Calculated properties

crystal, symmetry, case, theory, result
rhombohedral Ga4NiPd3, R3, "zinc atom occupying a gallium lattice site (next to 6 Ga, 1 Ni and 6 Pd), 25% Zn", r2SCAN+rVV10, density of states within about 0.4 eV of the Fermi level 0.406 states/eV per atom
hexagonal Hg2Ca, P6/mmm, "neutral mercury vacancy, 36-atom cell", HSE03, density of states within about 0.4 eV of the Fermi level 0.456 states/eV per atom
Y8Sb3PTe4, R-3m, "neutral Y vacancy (next to 1 P, 2 Sb and 3 Te), 32-atom cell", SOGGA, density of states within about 0.4 eV of the Fermi level 0.330 states/eV per atom
L12 Pt3Cr, -, "arsenic atom occupying a chromium lattice site, 1 in 8", BEEF-vdW, density of states within about 0.4 eV of the Fermi level 1.141 states/eV per atom; spin polarisation near the Fermi level 51.69 %; net spin moment of the cell 20.65 μB; largest spin moment on one atom 2.891 μB